{"compound": "orthorhombic (Pca2_1) Hf0.5Zr0.5O2(001) ferroelectric capacitor with Ti-terminated TiN(111) electrodes at zero bias", "system": "8 cation planes thick, ordered alloy, rock-salt TiN strained to fit the film, abrupt single-domain model, polarization counted from cubic fluorite, with 1/2 N added for each outermost cation at its top interface, polarized away from the top interface, at the interface that the polarization points toward", "method": "r²SCAN+rVV10", "remark": "not checked against measurements; the film became distorted at an interface; the film reconstructed here", "distance from the film's outermost cations to the electrode's first plane [Å]": 2.64, "buckling of the electrode's first plane [Å]": 0.18, "Bader charge of the nearer half of the electrode [e/nm²]": 5.91, "mean Bader charge of the film's outermost O [e]": -1.41, "greatest height of the film's O beyond its outermost cations [Å]": 1.54}
{"compound": "shorted capacitor of monoclinic (P21/c) ZrO2 (001) between Si-ended CoSi2(001) electrodes", "system": "8 cation planes thick, clamped to the polar phase's lattice, twofold axis a along the polar phase's long axis, fluorite-type CoSi2 strained to fit the film, abrupt single-domain model, at the narrower of its two interfaces", "method": "r²SCAN+rVV10", "remark": "not checked against measurements; the film reconstructed here", "distance from the film's outermost cations to the electrode's first plane [Å]": 2.62, "buckling of the electrode's first plane [Å]": 0.13, "Bader charge of the nearer half of the electrode [e/nm²]": 2.73, "mean Bader charge of the film's outermost O [e]": -1.50, "greatest height of the film's O beyond its outermost cations [Å]": 0.99}
{"compound": "short-circuited LaNiO3(001)/ZrO2(001)/LaNiO3(001) capacitor with a polar Pca2_1 film and NiO2-terminated electrodes", "system": "8 cation planes thick, cubic perovskite LaNiO3 strained to fit the film, abrupt single-domain model, polarization counted from cubic fluorite, at the interface that the polarization points away from", "method": "r²SCAN+rVV10", "remark": "not checked against measurements; the electrode is strained by up to 5.7%; an electrode reconstructed", "distance from the film's outermost cations to the electrode's first plane [Å]": 2.57, "buckling of the electrode's first plane [Å]": 0.99, "Bader charge of the nearer half of the electrode [e/nm²]": -1.16, "mean Bader charge of the film's outermost O [e]": -1.05, "greatest height of the film's O beyond its outermost cations [Å]": 0.91}
{"compound": "orthorhombic (Pca2_1) ZrO2(001) ferroelectric capacitor with W-terminated WN(0001) electrodes at zero bias", "system": "8 cation planes thick, NiAs-type WN strained to fit the film, abrupt single-domain model, polarization counted from cubic fluorite, at the interface that the polarization points toward", "method": "r²SCAN+rVV10", "remark": "not checked against measurements; the electrode is strained by up to 6.8%", "distance from the film's outermost cations to the electrode's first plane [Å]": 2.62, "buckling of the electrode's first plane [Å]": 0.12, "Bader charge of the nearer half of the electrode [e/nm²]": -0.34, "mean Bader charge of the film's outermost O [e]": -1.24, "greatest height of the film's O beyond its outermost cations [Å]": 0.55}
{"compound": "short-circuited W(110)/Hf0.5Zr0.5O2(001)/W(110) capacitor with a polar Pca2_1 film", "system": "8 cation planes thick, ordered alloy, bcc W strained to fit the film, abrupt single-domain model, polarization counted from cubic fluorite, with 1/2 O added and 1/2 H added for each outermost cation at its top interface, polarized toward the top interface, at the interface that the polarization points away from", "method": "r²SCAN+rVV10", "remark": "not checked against measurements", "distance from the film's outermost cations to the electrode's first plane [Å]": 2.79, "buckling of the electrode's first plane [Å]": 0.25, "Bader charge of the nearer half of the electrode [e/nm²]": 3.23, "mean Bader charge of the film's outermost O [e]": -1.26, "greatest height of the film's O beyond its outermost cations [Å]": 1.48}
{"compound": "short-circuited Rh(111)/wurtzite Al0.67Sc0.33N(0001)/Rh(111) capacitor", "system": "8 cation planes thick, ordered alloy with zigzag chains of the rarer cation, fcc Rh strained to fit the film, abrupt single-domain model, at the interface that the polarization points away from", "method": "r²SCAN+rVV10", "remark": "not checked against measurements", "distance from the film's outermost cations to the electrode's first plane [Å]": 2.50, "buckling of the electrode's first plane [Å]": 0.32, "Bader charge of the nearer half of the electrode [e/nm²]": 1.26, "mean Bader charge of the film's outermost N [e]": -1.87, "greatest height of the film's N beyond its outermost cations [Å]": 0.75}
{"compound": "capacitor at V = 0 (film: wurtzite Al0.67Sc0.33N (0001), both electrodes: TiN (111) with Ti termination)", "system": "10 cation planes thick, ordered alloy with zigzag chains of the rarer cation, rock-salt TiN strained to fit the film, abrupt single-domain model, at the interface that the polarization points away from", "method": "r²SCAN+rVV10", "remark": "not checked against measurements; the electrode is strained by up to 5.6%", "distance from the film's outermost cations to the electrode's first plane [Å]": 2.46, "buckling of the electrode's first plane [Å]": 0.09, "Bader charge of the nearer half of the electrode [e/nm²]": 5.92, "mean Bader charge of the film's outermost N [e]": -2.18, "greatest height of the film's N beyond its outermost cations [Å]": 0.85}
{"compound": "polar orthorhombic ZrO2(111) thin film (space group Pca2_1) with tungsten (111) top and bottom electrodes shorted together", "system": "6 cation planes thick, bcc W strained to fit the film, abrupt single-domain model, polarization counted from cubic fluorite, at the interface that the polarization points away from", "method": "r²SCAN+rVV10", "remark": "not checked against measurements; the electrode is strained by up to 7.2%", "distance from the film's outermost cations to the electrode's first plane [Å]": 2.61, "buckling of the electrode's first plane [Å]": 0.20, "Bader charge of the nearer half of the electrode [e/nm²]": 2.42, "mean Bader charge of the film's outermost O [e]": -1.30, "greatest height of the film's O beyond its outermost cations [Å]": 1.33}
{"compound": "short-circuited MIM structure (insulator: wurtzite AlN(0001), electrodes: NiAl(110))", "system": "8 cation planes thick, CsCl-type NiAl strained to fit the film, abrupt single-domain model, at the interface that the polarization points toward", "method": "r²SCAN+rVV10", "remark": "not checked against measurements; the electrode is strained by up to 6.0%", "distance from the film's outermost cations to the electrode's first plane [Å]": 2.45, "buckling of the electrode's first plane [Å]": 0.40, "Bader charge of the nearer half of the electrode [e/nm²]": -5.67, "mean Bader charge of the film's outermost N [e]": -2.40, "greatest height of the film's N beyond its outermost cations [Å]": -0.60}
{"compound": "a shorted capacitor of polar (Pca21) Hf0.5Zr0.5O2 (001) between Mo(110) electrodes", "system": "8 cation planes thick, ordered alloy, bcc Mo strained to fit the film, abrupt single-domain model, polarization counted from cubic fluorite, with 1/2 H added for each outermost cation at its top interface, polarized toward the top interface, at the interface that the polarization points away from", "method": "r²SCAN+rVV10", "remark": "not checked against measurements", "distance from the film's outermost cations to the electrode's first plane [Å]": 2.79, "buckling of the electrode's first plane [Å]": 0.27, "Bader charge of the nearer half of the electrode [e/nm²]": 3.13, "mean Bader charge of the film's outermost O [e]": -1.24, "greatest height of the film's O beyond its outermost cations [Å]": 1.48}
{"compound": "a shorted capacitor of polar (Pca21) Hf0.5Zr0.5O2 (111) between Ni(111) electrodes", "system": "6 cation planes thick, ordered alloy, fcc Ni strained to fit the film, abrupt single-domain model, polarization counted from cubic fluorite, at the interface that the polarization points toward", "method": "r²SCAN+rVV10", "remark": "not checked against measurements", "distance from the film's outermost cations to the electrode's first plane [Å]": 2.59, "buckling of the electrode's first plane [Å]": 0.28, "Bader charge of the nearer half of the electrode [e/nm²]": -0.61, "mean magnetic moment in the electrode's first plane [μB]": 0.66, "mean Bader charge of the film's outermost O [e]": -1.29, "greatest height of the film's O beyond its outermost cations [Å]": 0.91}
{"compound": "a shorted capacitor of polar (Pca21) ZrO2 (001) between Ni-ended NiSi2(001) electrodes", "system": "8 cation planes thick, fluorite-type NiSi2 strained to fit the film, abrupt single-domain model, polarization counted from cubic fluorite, at the interface that the polarization points away from", "method": "r²SCAN+rVV10", "remark": "not checked against measurements; the electrode is strained by up to 5.8%", "distance from the film's outermost cations to the electrode's first plane [Å]": 2.85, "buckling of the electrode's first plane [Å]": 0.00, "Bader charge of the nearer half of the electrode [e/nm²]": 1.95, "mean Bader charge of the film's outermost O [e]": -1.23, "greatest height of the film's O beyond its outermost cations [Å]": 1.22}
{"compound": "a shorted capacitor of wurtzite Al0.75Y0.25N (0001) between Si-ended NiSi2(111) electrodes", "system": "8 cation planes thick, ordered alloy with zigzag chains of the rarer cation, fluorite-type NiSi2 strained to fit the film, abrupt single-domain model, at the interface that the polarization points toward", "method": "r²SCAN+rVV10", "remark": "not checked against measurements", "distance from the film's outermost cations to the electrode's first plane [Å]": 2.11, "buckling of the electrode's first plane [Å]": 0.12, "Bader charge of the nearer half of the electrode [e/nm²]": -3.76, "mean Bader charge of the film's outermost N [e]": -2.31, "greatest height of the film's N beyond its outermost cations [Å]": 0.17}
{"compound": "short-circuited Mo(110)/wurtzite AlN(0001)/Mo(110) capacitor", "system": "12 cation planes thick, bcc Mo strained to fit the film, abrupt single-domain model, at the interface that the polarization points toward", "method": "r²SCAN+rVV10", "remark": "not checked against measurements", "distance from the film's outermost cations to the electrode's first plane [Å]": 2.59, "buckling of the electrode's first plane [Å]": 0.14, "Bader charge of the nearer half of the electrode [e/nm²]": -4.02, "mean Bader charge of the film's outermost N [e]": -2.39, "greatest height of the film's N beyond its outermost cations [Å]": -0.61}
{"compound": "polar orthorhombic ZrO2(111) thin film (space group Pca2_1) with aluminum (111) top and bottom electrodes shorted together", "system": "6 cation planes thick, fcc Al strained to fit the film, abrupt single-domain model, polarization counted from cubic fluorite, at the interface that the polarization points toward", "method": "r²SCAN+rVV10", "remark": "not checked against measurements", "distance from the film's outermost cations to the electrode's first plane [Å]": 2.84, "buckling of the electrode's first plane [Å]": 0.53, "Bader charge of the nearer half of the electrode [e/nm²]": 1.43, "mean Bader charge of the film's outermost O [e]": -1.46, "greatest height of the film's O beyond its outermost cations [Å]": 0.91}
{"compound": "a shorted capacitor of polar (Pca21) Hf0.5Zr0.5O2 (001) between O-ended RuO2(100) electrodes", "system": "4 cation planes thick, ordered alloy, rutile RuO2 strained to fit the film, abrupt single-domain model, polarization counted from cubic fluorite, polarity named as it started, at the interface that the polarization points toward", "method": "r²SCAN+rVV10", "remark": "not checked against measurements; the film distorted out of its phase; the film reconstructed here", "distance from the film's outermost cations to the electrode's first plane [Å]": 1.60, "buckling of the electrode's first plane [Å]": 0.51, "Bader charge of the nearer half of the electrode [e/nm²]": -1.63, "mean Bader charge of the film's outermost O [e]": -1.12, "greatest height of the film's O beyond its outermost cations [Å]": 1.33}
{"compound": "short-circuited Ru(0001)/Hf0.5Zr0.5O2(111)/Ru(0001) capacitor with a polar Pca2_1 film", "system": "6 cation planes thick, ordered alloy, hcp Ru strained to fit the film, abrupt single-domain model, polarization counted from cubic fluorite, with 1/2 F added for each outermost cation at its top interface, polarized away from the top interface, at the interface that the polarization points away from", "method": "r²SCAN+rVV10", "remark": "not checked against measurements", "distance from the film's outermost cations to the electrode's first plane [Å]": 3.60, "buckling of the electrode's first plane [Å]": 0.11, "Bader charge of the nearer half of the electrode [e/nm²]": 3.42, "mean Bader charge of the film's outermost F [e]": -0.79, "mean Bader charge of the film's outermost O [e]": -1.18, "greatest height of the film's F beyond its outermost cations [Å]": 1.17}
{"compound": "a shorted capacitor of polar (Pca21) HfO2 (001) between O-ended RuO2(100) electrodes", "system": "8 cation planes thick, rutile RuO2 strained to fit the film, abrupt single-domain model, polarization counted from cubic fluorite, at the interface that the polarization points away from", "method": "r²SCAN+rVV10", "remark": "not checked against measurements; an electrode reconstructed; the film reconstructed here", "distance from the film's outermost cations to the electrode's first plane [Å]": 1.70, "buckling of the electrode's first plane [Å]": 0.41, "Bader charge of the nearer half of the electrode [e/nm²]": -0.83, "mean Bader charge of the film's outermost O [e]": -1.05, "greatest height of the film's O beyond its outermost cations [Å]": 1.51}
{"compound": "short-circuited Pt(111)/wurtzite Al0.67Sc0.33N(0001)/Pt(111) capacitor", "system": "8 cation planes thick, ordered alloy with zigzag chains of the rarer cation, fcc Pt strained to fit the film, abrupt single-domain model, with 1/3 N removed for each outermost cation at its top interface, polarized away from the top interface, at the interface that the polarization points toward", "method": "r²SCAN+rVV10", "remark": "not checked against measurements", "distance from the film's outermost cations to the electrode's first plane [Å]": 2.41, "buckling of the electrode's first plane [Å]": 0.08, "Bader charge of the nearer half of the electrode [e/nm²]": -5.35, "mean Bader charge of the film's outermost N [e]": -2.18, "greatest height of the film's N beyond its outermost cations [Å]": -0.48}
{"compound": "a shorted capacitor of tetragonal (P4mm) PbTiO3 (001) between SrO-ended SrIrO3(001) electrodes", "system": "17 cation planes thick, ending in TiO2, cubic perovskite SrIrO3 strained to fit the film, abrupt single-domain model, at the interface that the polarization points away from", "method": "r²SCAN+rVV10", "remark": "not checked against measurements", "distance from the film's outermost cations to the electrode's first plane [Å]": 2.05, "buckling of the electrode's first plane [Å]": 0.22, "Bader charge of the nearer half of the electrode [e/nm²]": 1.98, "mean Bader charge of the film's outermost O [e]": -1.29, "greatest height of the film's O beyond its outermost cations [Å]": 0.22}
{"compound": "a shorted capacitor of wurtzite Zn0.67Mg0.33O (0001) between Al(111) electrodes", "system": "8 cation planes thick, ordered alloy with zigzag chains of the rarer cation, fcc Al strained to fit the film, single domain, at the interface that the polarization points away from", "method": "r²SCAN+rVV10", "remark": "not checked against measurements; an electrode reconstructed; an interface reacted", "distance from the film's outermost cations to the electrode's first plane [Å]": 2.73, "buckling of the electrode's first plane [Å]": 1.62, "Bader charge of the nearer half of the electrode [e/nm²]": 20.45, "mean Bader charge of the film's outermost O [e]": -1.77, "greatest height of the film's O beyond its outermost cations [Å]": 2.87}
{"compound": "polar orthorhombic Hf0.5Zr0.5O2(111) thin film (space group Pca2_1) with aluminum (111) top and bottom electrodes shorted together", "system": "6 cation planes thick, ordered alloy, fcc Al strained to fit the film, abrupt single-domain model, polarization counted from cubic fluorite, at the interface that the polarization points toward", "method": "r²SCAN+rVV10", "remark": "not checked against measurements", "distance from the film's outermost cations to the electrode's first plane [Å]": 2.84, "buckling of the electrode's first plane [Å]": 0.58, "Bader charge of the nearer half of the electrode [e/nm²]": 1.57, "mean Bader charge of the film's outermost O [e]": -1.46, "greatest height of the film's O beyond its outermost cations [Å]": 0.88}
{"compound": "capacitor at V = 0 (film: wurtzite Al0.67Sc0.33N (0001), both electrodes: TaC (111) with C termination)", "system": "8 cation planes thick, ordered alloy with zigzag chains of the rarer cation, rock-salt TaC strained to fit the film, abrupt single-domain model, at the interface that the polarization points toward", "method": "r²SCAN+rVV10", "remark": "not checked against measurements", "distance from the film's outermost cations to the electrode's first plane [Å]": 2.10, "buckling of the electrode's first plane [Å]": 0.04, "Bader charge of the nearer half of the electrode [e/nm²]": -5.57, "mean Bader charge of the film's outermost N [e]": -2.21, "greatest height of the film's N beyond its outermost cations [Å]": -0.52}
{"compound": "orthorhombic (Pca2_1) Hf0.5Zr0.5O2(001) ferroelectric capacitor with N-terminated MoN(0001) electrodes at zero bias", "system": "8 cation planes thick, ordered alloy, NiAs-type MoN strained to fit the film, abrupt single-domain model, polarization counted from cubic fluorite, at the interface that the polarization points toward", "method": "r²SCAN+rVV10", "remark": "not checked against measurements; the electrode is strained by up to 8.1%; an electrode reconstructed", "distance from the film's outermost cations to the electrode's first plane [Å]": 1.90, "buckling of the electrode's first plane [Å]": 0.13, "Bader charge of the nearer half of the electrode [e/nm²]": -4.51, "mean Bader charge of the film's outermost O [e]": -1.05, "greatest height of the film's O beyond its outermost cations [Å]": 0.54}
{"compound": "MFM capacitor at 0 V (ferroelectric: tetragonal P4mm PbTiO3 (001), both electrodes: Ir (001))", "system": "17 cation planes thick, ending in TiO2, fcc Ir strained to fit the film, abrupt single-domain model, at the interface that the polarization points toward", "method": "r²SCAN+rVV10", "remark": "not checked against measurements", "distance from the film's outermost cations to the electrode's first plane [Å]": 1.90, "buckling of the electrode's first plane [Å]": 0.00, "Bader charge of the nearer half of the electrode [e/nm²]": -0.46, "mean Bader charge of the film's outermost O [e]": -1.17, "greatest height of the film's O beyond its outermost cations [Å]": -0.24}
{"compound": "MFM capacitor at 0 V (ferroelectric: Pca21 HfO2 (111), both electrodes: N-terminated VN (111))", "system": "6 cation planes thick, rock-salt VN strained to fit the film, abrupt single-domain model, polarization counted from cubic fluorite, at the interface that the polarization points away from", "method": "r²SCAN+rVV10", "remark": "not checked against measurements; the electrode is strained by up to 7.3%; an electrode reconstructed", "distance from the film's outermost cations to the electrode's first plane [Å]": 3.55, "buckling of the electrode's first plane [Å]": 1.24, "Bader charge of the nearer half of the electrode [e/nm²]": 1.14, "mean Bader charge of the film's outermost O [e]": -1.28, "greatest height of the film's O beyond its outermost cations [Å]": 1.21}
{"compound": "MFM capacitor at 0 V (ferroelectric: tetragonal P4mm BaTiO3 (001), both electrodes: Pt (001))", "system": "17 cation planes thick, ending in BaO, fcc Pt strained to fit the film, abrupt single-domain model, at the interface that the polarization points toward", "method": "r²SCAN+rVV10", "remark": "not checked against measurements", "distance from the film's outermost cations to the electrode's first plane [Å]": 3.14, "buckling of the electrode's first plane [Å]": 0.03, "Bader charge of the nearer half of the electrode [e/nm²]": -1.78, "mean Bader charge of the film's outermost O [e]": -1.23, "greatest height of the film's O beyond its outermost cations [Å]": -0.18}
{"compound": "short-circuited Al(111)/wurtzite Al0.67Sc0.33N(0001)/Al(111) capacitor", "system": "8 cation planes thick, ordered alloy with zigzag chains of the rarer cation, fcc Al strained to fit the film, abrupt single-domain model, with 1/3 H added for each outermost cation at its top interface, polarized away from the top interface, at the interface that the polarization points toward", "method": "r²SCAN+rVV10", "remark": "not checked against measurements; an electrode reconstructed", "distance from the film's outermost cations to the electrode's first plane [Å]": 2.70, "buckling of the electrode's first plane [Å]": 0.07, "Bader charge of the nearer half of the electrode [e/nm²]": -2.92, "mean Bader charge of the film's outermost N [e]": -2.24, "greatest height of the film's N beyond its outermost cations [Å]": -0.51}
{"compound": "tetragonal (P4mm) PbTiO3(001) sandwiched between VO2-terminated SrVO3(001) electrodes under short-circuit conditions", "system": "17 cation planes thick, ending in PbO, cubic perovskite SrVO3 strained to fit the film, abrupt single-domain model, at the interface that the polarization points toward", "method": "r²SCAN+rVV10", "remark": "not checked against measurements", "distance from the film's outermost cations to the electrode's first plane [Å]": 1.78, "buckling of the electrode's first plane [Å]": 0.07, "Bader charge of the nearer half of the electrode [e/nm²]": -1.93, "mean Bader charge of the film's outermost O [e]": -1.24, "greatest height of the film's O beyond its outermost cations [Å]": -0.24}
{"compound": "MFM capacitor at 0 V (ferroelectric: Pca21 Hf0.5Zr0.5O2 (001), both electrodes: Si-terminated CoSi2 (001))", "system": "8 cation planes thick, ordered alloy, fluorite-type CoSi2 strained to fit the film, abrupt single-domain model, polarization counted from cubic fluorite, at the interface that the polarization points away from", "method": "r²SCAN+rVV10", "remark": "not checked against measurements; the electrode is strained by up to 5.1%", "distance from the film's outermost cations to the electrode's first plane [Å]": 2.85, "buckling of the electrode's first plane [Å]": 0.09, "Bader charge of the nearer half of the electrode [e/nm²]": 4.18, "mean Bader charge of the film's outermost O [e]": -1.50, "greatest height of the film's O beyond its outermost cations [Å]": 1.22}
{"compound": "short-circuited Cu(110)/wurtzite AlN(0001)/Cu(110) capacitor", "system": "8 cation planes thick, fcc Cu strained to fit the film, abrupt single-domain model, at the interface that the polarization points away from", "method": "r²SCAN+rVV10", "remark": "not checked against measurements", "distance from the film's outermost cations to the electrode's first plane [Å]": 2.33, "buckling of the electrode's first plane [Å]": 0.25, "Bader charge of the nearer half of the electrode [e/nm²]": 3.19, "mean Bader charge of the film's outermost N [e]": -2.13, "greatest height of the film's N beyond its outermost cations [Å]": 0.62}
{"compound": "tetragonal (P4mm) KNbO3(001) sandwiched between SrO-terminated SrIrO3(001) electrodes under short-circuit conditions", "system": "17 cation planes thick, ending in NbO2, cubic perovskite SrIrO3 strained to fit the film, abrupt single-domain model, at the interface that the polarization points away from", "method": "r²SCAN+rVV10", "remark": "not checked against measurements", "distance from the film's outermost cations to the electrode's first plane [Å]": 2.07, "buckling of the electrode's first plane [Å]": 0.14, "Bader charge of the nearer half of the electrode [e/nm²]": 0.03, "mean Bader charge of the film's outermost O [e]": -1.29, "greatest height of the film's O beyond its outermost cations [Å]": 0.12}